## amorphous ternary oxide containing indium and zinc in a mole ratio of 2 to 1, O atom (bonded to 3 In and 1 Zn; 3.08 Å from the defect) at an O vacancy holding two H (charge +2; as one H on metal and a hydroxyl; the missing O was bonded to 1 In and 2 Zn; nearest metals Zn at 1.7 Å, In at 2.1 Å, Zn at 2.5 Å, In at 3.4 Å and In at 3.5 Å)
HSE06 on r²SCAN geometries results
remark: such values missed their lab check; a learned potential made the glass; the sign means little, as η is near 1
C_Q(¹⁷O): 2.92 MHz

## amorphous In-Ga oxide (In:Ga = 2:1), O atom (bonded to 2 In and 1 Ga; 3.81 Å from the defect) at interstitial H (charge -1; as a hydroxyl; nearest metals In at 2.8 Å, In at 2.9 Å, Ga at 2.9 Å, In at 3.0 Å and In at 3.1 Å)
DFT (r2SCAN) results
remark: such values missed their lab check; a learned potential made the glass; metals trap two of the electrons, and in HSE06 such forms are almost never as stable as charge +1; includes a lasting rearrangement of the glass
C_Q(¹⁷O): 4.02 MHz
asymmetry parameter η of the electric field gradient tensor: 0.57

## amorphous ternary oxide containing indium and gallium in a mole ratio of 1 to 1, O atom (bonded to 3 Ga; 2.63 Å from the defect) at an O vacancy with one H 2.4 Å away (charge -1; as H on metal; the missing O was bonded to 1 In and 2 Ga; the metals nearest to the vacant site are Ga at 1.3 Å, In at 1.9 Å, Ga at 2.2 Å, Ga at 3.6 Å and In at 3.6 Å)
LAK on r²SCAN geometries results
remark: such values missed their lab check; a learned potential made the glass; metals trap two of the electrons, and in HSE06 such forms are almost never as stable as charge +1; the sign means little, as η is near 1
C_Q(¹⁷O): 5.03 MHz

## amorphous In-Ga oxide (In:Ga = 3:1), O atom (bonded to 3 In and 1 Ga at 1.95 to 2.45 Å), defect-free, quenched sample 7
LAK on r²SCAN geometries results
remark: such values missed their lab check; a learned potential made the glass
C_Q(¹⁷O): -1.80 MHz